First-principles data

* In-Ga-Zn oxide (amorphous, 3:2:1 metal atomic ratio), In atom (bonded to 5 O at 2.06 to 2.21 Å), no defects, quench #6: HSE06 on r2SCAN geometries (remark: such values missed their lab check, which had only other elements; a learned potential made the glass) quadrupole coupling constant C_Q of ¹¹⁵In -238 MHz
* amorphous In-Ga-Zn oxide (In:Ga:Zn = 1:3:2), O atom (bonded to 2 Ga and 1 Zn; 3.87 Å from the defect) at an O vacancy (charge +2; the missing O was bonded to 3 Ga; nearest metals Ga at 1.9 Å, Ga at 2.1 Å, Ga at 2.4 Å, Ga at 3.3 Å and Ga at 3.3 Å): DFT-r2SCAN (remark: not checked against measurements; a learned potential made the glass; includes a lasting rearrangement of the glass; without the cell's charged background, about 0.2 eV higher per unit of positive charge; with the core hole its sign may differ) O 1s BE shift (initial state only) vs. mean O BE of the defect-free film -0.04 eV, initial-state O 1s core-level binding energy shift relative to the same atom in the defect-free structure -0.56 eV
* Mn at the Σ9 (221)[1-10] symmetric tilt boundary in body-centred cubic Mo, taking the place of molybdenum atoms, 1.12 solute atoms per square nanometre: DFT-PBEsol (remark: the functionals differ on the solute's moment) Mn impurity moment 0.00 Bohr magnetons
* gas-phase ligand exchange SiH(N(CH3)2)3 + SiH2Cl2 → SiHCl(N(CH3)2)2 + SiH2ClN(CH3)2: PW6B95-D3(BJ)//ωB97X-D3(BJ) (remark: not checked against measurements) 298 K reaction enthalpy -23.7 kJ mol⁻¹
* CCHCHCCHC* dissociation into CHCCHCHC* and C* on Mo/Si-terminated t-MoSi2(110): optB88-vdW//rev-vdW-DF2 (remark: the same calculation in rev-vdW-DF2 missed its lab check) activation energy (Ea) relative to the adsorbed reactant state 1.76 eV
* reaction Ir(MeCp)(cod)* → Ir(cyclo[CCH2CH2CHCHCH2CH2CH])(MeCp)* + H* on Ir(211), cod: 1,5-cyclooctadiene: harmonic transition-state theory on r2SCAN+rVV10//rev-vdW-DF2 (remark: the same calculation in rev-vdW-DF2 missed its lab check on barriers; an adsorbate's ring lies on the surface, and has nearly left its metal) lg(k_fwd/s⁻¹) at 200 °C 11.2, lg(k_fwd/s⁻¹) at 300 °C 11.5, lg(k_fwd/s⁻¹) at 400 °C 11.8, log10 of the reverse rate constant in s⁻¹ at 300 °C, per site at unit coverages -4.8
* m-ZrO2(-111) fluorinated to 18.0 F per nm², ligand transfer F* + Sn(acac)2 → acac* + SnF(acac), which hands acac to a top Zr atom (originally bonded to 5 F and 3 O), 1.33 nm² supercell: rev-vdW-DF2//r2SCAN+rVV10 (remark: r2SCAN+rVV10 missed its lab check on barriers; a lower path may exist; a more strongly bound state lies off this path; the saddle covers only part of the step; the starting site has a lower form; the surface is metastable, as it has a lower form) Ea,overall (largest rise from any state to a later one, incl. desorption) 1.22 eV
* MoOBr3 surface species on a Mo5Si3(110) slab with silicon termination: r2SCAN+rVV10//rev-vdW-DF2 (remark: the same calculation in rev-vdW-DF2 missed its lab check on binding energies) adsorption Gibbs free energy ΔG_ads(T, p) at T = 200 °C and p = 10 Pa, harmonic approximation -2.22 eV, adsorption Gibbs free energy ΔG_ads(T, p) at T = 300 °C and p = 10 Pa, harmonic approximation -1.90 eV, adsorption Gibbs free energy ΔG_ads(T, p) at T = 400 °C and p = 10 Pa, harmonic approximation -1.58 eV
* Ni(iPr-dad)2 adsorbed on Al/Ni-terminated NiAl(110) precovered with 1.8 CH3CH(CH2)CH3 per nm², 1.64 nm² cell, iPr-dad: 1,4-diisopropyl-1,4-diazabutadiene: r2SCAN+rVV10//rev-vdW-DF2 (remark: the same calculation in rev-vdW-DF2 missed its lab check on clean surfaces) adsorption energy E_ads (negative = bound) -1.27 eV, ΔΔE_ads vs. clean surface (positive = weaker binding) -0.05 eV
* amorphous In-Ga oxide (In:Ga = 3:1), In atom (bonded to 6 O; 3.66 Å from the defect) at interstitial H (charge +1; as a hydroxyl; nearest metals Ga at 2.5 Å, In at 2.6 Å, In at 2.9 Å, In at 3.0 Å and In at 3.1 Å): DFT-r2SCAN (remark: not checked against measurements; a learned potential made the glass; without the cell's charged background, about 0.2 eV higher per unit of positive charge; with the core hole its sign may differ) In 1s BE shift (initial state only) vs. mean In BE of the defect-free film 0.48 eV, initial-state In 1s core-level binding energy shift relative to the same atom in the defect-free structure 0.08 eV
* diamond (carbon), Mg–N complex (MgC–NC), 0 charge state, S = 1/2, symmetry close to Cs: DD-PBE0 on HSE06 geometries net spin magnetization summed over all C sites 0.94 electrons, net spin magnetization summed over all Mg sites 0.06 electrons, net spin magnetization summed over all N sites 0.00 electrons
* GaN (gallium mononitride), Li–F complex (Li_Ga–F_i), net magnetization 1 μB (q = -2), 0 μB (q = -3): HISS (remark: the pair isn't bound at some charges; such values missed their lab check) vertical emission energy for radiative electron capture at charge state -2 0.15 eV, vertical optical transition energy for electron ionization at q = -3 2.34 eV, vertical PL energy, valence band hole captured by the defect at q = -3 1.72 eV, vertical photoionization energy for hole emission from charge state -2 3.91 eV